Computed values

Task: estimate the hybrid DFT (HSE06) result for the point defect V(S)⁰ (site 2 of 2) in YAgS2 (space group C2/m) (pure-element reservoirs, 32-atom supercell) (remark: doubtful: it includes the strain energy of another functional's geometry).
Answer: formation energy 3.29 eV

Task: estimate the DFT (r2SCAN) result for RuCu4Ni4 (space group I4/mmm).
Answer: magnetization M 0.49 Bohr magnetons per atom

Task: estimate the r2SCAN+SOC result for the point defect Ge(Sb) in ScPd6Sb (space group P4/mmm) (1 out of 4) (remark: doubtful: it includes the strain energy of another functional's geometry).
Answer: substitutional energy 0.24 eV

Task: estimate the DFT (r2SCAN) result for Te substituting for S (site 1 of 2) in Sc8P3S4O (space group R-3m) (1 in 8).
Answer: near-Fermi-level density of states (DOS, window half-width ≈ 0.4 eV) 0.407 states/eV per atom

Q: What does PET-OMat-S (machine-learned potential) give for Sr3NiAu (space group C2/m)?
A: The shear modulus (VRH average) is 11.91 GPa, the E_VRH is 29.16 GPa, the νH is 0.224, the longitudinal sound velocity vl (polycrystalline) is 2.582 km s⁻¹, the polycrystalline shear wave velocity is 1.540 km s⁻¹ and the θD from elastic constants is 156.2 K.

Task: estimate the DFT-PBEsol result for the point defect N(C) in YMn2Al2C (space group P4/mmm) (1 out of 4).
Answer: near-Fermi-level density of states (DOS, window half-width ≈ 0.4 eV) 0.551 states/eV per atom, spin polarization near the Fermi level -13.98 %, M_tot per cell 7.084 Bohr magnetons and maximum local spin moment 1.050 Bohr magnetons

Q: What does r2SCAN+rVV10 give for the point defect Zr(Zn) in wurtzite zinc(II) sulfide (space group P63mc) (1 out of 18)?
A: The substitutional energy is 1.03 eV.

Q: What does DFT-PBEsol give for the (100) surface of LuCuO3 (space group Pnma) (film 6.1 angstroms in thickness)?
A: The E_vac − E_CBM is 5.83 eV.

Q: What does DFT (r2SCAN) give for Ni substituting for Cu in HfCu4Al (space group F-43m) (1 in 16)?
A: The substitutional energy is -0.69 eV.

Q: What does DFT-PBEsol give for the (100) surface of AgCuSb (space group I4/mmm) (film 4.2 angstroms in thickness)?
A: The work function φ is 4.17 eV.

Task: estimate the DFT-PBEsol result for the point defect Rb(i)⁰ in RbGeSbBr6 (space group P312) (periodic cell with 27 atoms) (remark: doubtful: the cell's symmetry or starting geometry may have kept it from a lower structure).
Answer: calculated widest band gap in the vicinity of the Fermi level 1.820 eV and calculated HOMO-LUMO gap 0.162 eV

Task: estimate the DFT-PBEsol result for IrCu3 (space group R-3m).
Answer: formation energy per atom 0.07 eV atom⁻¹

Q: What does optB86b-vdW give for TaCo2Al (space group Fm-3m) (remark: doubtful)?
A: The spin polarization near the Fermi level is -7.51 %.

Q: What does SCAN give for ScGa5Al2N8 (space group Cm)?
A: The calculated widest band gap in the vicinity of the Fermi level is 2.796 eV and the calculated HOMO-LUMO gap is 2.796 eV.

Task: estimate the DFT-PBEsol result for SnGeSeTe (space group Cc).
Answer: formation energy per atom -0.24 eV atom⁻¹

Task: estimate the HISS result for the (110) surface of La2Rh2Au (space group Cmmm) (film 3.8 angstroms in thickness).
Answer: work function φ 2.65 eV